Calculated properties

At the optB88-vdW//rev-vdW-DF2 level, H2 adsorbed on Ir(111) precovered with 7.8 Cl per nm² (1.03 nm² cell) (remark: the same calculation in rev-vdW-DF2 missed its lab check on clean surfaces; the search may have missed a lower arrangement of the layer) shows an adsorption energy (negative if bound) of -0.15 eV.
At the RPBE-D3//r2SCAN+rVV10 level, CH₄ adsorption on fluorinated rutile-phase GeO₂(110) (5.6 F_t and 5.6 F_br per nm²) (adsorbed as the whole molecule, 0.93 per square nanometre) (remark: not checked against measurements; depends on the slab's thickness) shows an adsorption energy (negative if bound) of -0.15 eV.
According to r2SCAN+rVV10, EtOH adsorbed on TiN(111), with a full layer of F in the places of the next N (adsorbed as the whole molecule, 1.08 per square nanometre) (remark: not checked against measurements; an idealized termination) has an adsorption energy (negative if bound) of -0.29 eV.
According to optB88-vdW//rev-vdW-DF2, CH3CH2OH adsorbed on Mo(110) precovered with 2.9 (CH3)3CN per nm² (1.75 nm² cell) (remark: the same calculation in rev-vdW-DF2 missed its lab check on clean surfaces) has an adsorption energy (negative if bound) of -0.72 eV.
At the rev-vdW-DF2 level, Al(N(CH3)2)2(CH3) adsorbed on Al-terminated D023-ZrAl3(110) (remark: this method missed its lab check) shows an adsorption energy (negative if bound) of -2.81 eV and a formation energy (against Al(s), CH4(g), NH3(g) and H2(g)) of 1.09 eV.
According to rev-vdW-DF2, Al(C2H5)3 adsorbed on Al-terminated RuAl(100) precovered with 7.4 CO per nm² (1.07 nm² cell) (remark: this method missed its lab check on clean surfaces; the layer rearranges into a lower form than its reference) has an adsorption energy (negative if bound) of -1.19 eV.
At the rev-vdW-DF2 level, Al(CH₃)₂Cl(ads) on (Al,Co)-terminated CoAl(110) with CH₂CHCH₂(ads) already present at 3.3 nm⁻² (lateral cell area: 0.91 nm²) (remark: this method missed its lab check on clean surfaces) shows an adsorption energy (negative if bound) of -1.47 eV.
According to optB88-vdW//rev-vdW-DF2, atomic I adsorbed on Ru/Si-terminated CsCl-type RuSi(110) precovered with 2.1 tmm per nm² (0.97 nm² cell, tmm: trimethylenemethane) (remark: the same calculation in rev-vdW-DF2 missed its lab check on clean surfaces) has an adsorption energy (negative if bound) of -2.83 eV and a change in adsorption energy from the clean surface (positive if weaker) of -0.16 eV.